DFT results

r2SCAN predicts that Cs2KAlH6 (space group Fm-3m) has a minimum aluminum–hydrogen bond distance d_min of 1.78 Å, a minimum potassium–hydrogen bond distance d_min of 2.64 Å and a minimum cesium–hydrogen bond distance d_min of 3.16 Å.
r2SCAN predicts that scheelite DyVO4 has a minimum vanadium–oxygen bond distance d_min of 1.72 Å and a minimum dysprosium–oxygen bond distance d_min of 2.35 Å.
r2SCAN predicts that MgTiTa (space group P4/nmm) has a minimum titanium–tantalum bond distance d_min of 2.79 Å and a shortest Mg–Mg bond length of 3.06 Å.
r2SCAN predicts that SrPdSnSi2 (space group I4mm) has a minimum palladium–silicon bond distance d_min of 2.45 Å, a minimum palladium–tin bond distance d_min of 2.69 Å and a minimum strontium–tin bond distance d_min of 3.37 Å.
r2SCAN gives Rh5Pt4Ga4 (space group I4/m) a minimum rhodium–gallium bond distance d_min of 2.49 Å and a minimum platinum–gallium bond distance d_min of 2.55 Å.
r2SCAN predicts that Ti5NiSb2 (space group I4/mcm) has a shortest Ni–Ni bond length of 2.55 Å, a shortest Ti–Ti bond length of 2.55 Å, a minimum titanium–nickel bond distance d_min of 2.60 Å and a minimum titanium–antimony bond distance d_min of 2.73 Å.
r2SCAN gives CaRh2O6 (space group P-31m) a minimum rhodium–oxygen bond distance d_min of 1.94 Å and a minimum calcium–oxygen bond distance d_min of 2.37 Å.
r2SCAN predicts that AgIn12Bi3 (space group P4/mmm) has a minimum silver–indium bond distance d_min of 3.14 Å, a minimum indium–bismuth bond distance d_min of 3.14 Å and a shortest In–In bond length of 3.14 Å.
r2SCAN gives MgIr3(SO4)6 (space group R3) a minimum sulfur–oxygen bond distance d_min of 1.44 Å, a minimum iridium–oxygen bond distance d_min of 1.99 Å and a minimum magnesium–oxygen bond distance d_min of 2.04 Å.
r2SCAN+rVV10 predicts that Co2AsTe2 (space group P63/mmc) has a shortest Co–Co bond length of 2.43 Å, a minimum cobalt–arsenic bond distance d_min of 2.44 Å and a minimum cobalt–tellurium bond distance d_min of 2.51 Å.
r2SCAN+U predicts that Cs2LiVF6 (space group C2/m) has a minimum vanadium–fluorine bond distance d_min of 1.93 Å, a minimum lithium–fluorine bond distance d_min of 2.01 Å and a minimum cesium–fluorine bond distance d_min of 3.13 Å.
r2SCAN+U gives Mg30NiCrO32 (space group P4/mmm) a minimum magnesium–oxygen bond distance d_min of 1.99 Å, a minimum chromium–oxygen bond distance d_min of 2.10 Å and a minimum nickel–oxygen bond distance d_min of 2.11 Å.
r2SCAN predicts that Nb3Ni (space group Cmmm) has a minimum niobium–nickel bond distance d_min of 2.59 Å and a shortest Nb–Nb bond length of 2.75 Å.
r2SCAN predicts that YAu2Ga (space group R-3m) has a minimum gold–gallium bond distance d_min of 2.77 Å and a minimum yttrium–gold bond distance d_min of 2.99 Å.
r2SCAN predicts that NaYSiO4 (space group Pnma) has a minimum silicon–oxygen bond distance d_min of 1.61 Å, a minimum yttrium–oxygen bond distance d_min of 2.21 Å and a minimum sodium–oxygen bond distance d_min of 2.37 Å.
r2SCAN gives Ca3RhAs2 (space group Pnma) a minimum rhodium–arsenic bond distance d_min of 2.53 Å and a minimum calcium–rhodium bond distance d_min of 2.87 Å.
r2SCAN+rVV10 gives La4NiTe3 (space group Cmmm) a minimum lanthanum–nickel bond distance d_min of 2.90 Å and a minimum lanthanum–tellurium bond distance d_min of 3.16 Å.
r2SCAN+U+rVV10 predicts that CaFe2Cl8 (space group C2/c) has a minimum iron–chlorine bond distance d_min of 2.15 Å and a minimum calcium–chlorine bond distance d_min of 2.72 Å.
r2SCAN gives YMg4Cu2 (space group Cmmm) a shortest Cu–Cu bond length of 2.35 Å, a minimum magnesium–copper bond distance d_min of 2.67 Å and a minimum yttrium–copper bond distance d_min of 3.16 Å.
r2SCAN+rVV10 predicts that ordered Cd0.5Zn0.5Cl2 (space group C2/m) has a minimum zinc–chlorine bond distance d_min of 2.45 Å and a minimum cadmium–chlorine bond distance d_min of 2.61 Å.
r2SCAN+U predicts that Cu2PaF8 (space group Fmm2) has a minimum copper–fluorine bond distance d_min of 1.97 Å and a minimum protactinium–fluorine bond distance d_min of 2.13 Å.
r2SCAN predicts that Ce2O(CN2)2 (space group C2/c) has a minimum carbon–nitrogen bond distance d_min of 1.22 Å and a minimum cerium–oxygen bond distance d_min of 2.37 Å.
r2SCAN gives Ca4Ga3Si (space group Pmm2) a shortest Ga–Ga bond length of 2.53 Å, a minimum gallium–silicon bond distance d_min of 2.56 Å, a minimum calcium–silicon bond distance d_min of 3.15 Å and a minimum calcium–gallium bond distance d_min of 3.16 Å.
r2SCAN+U predicts that LaCoAsO6 (space group C2) has a minimum arsenic–oxygen bond distance d_min of 1.82 Å, a minimum cobalt–oxygen bond distance d_min of 1.83 Å and a minimum lanthanum–oxygen bond distance d_min of 2.42 Å.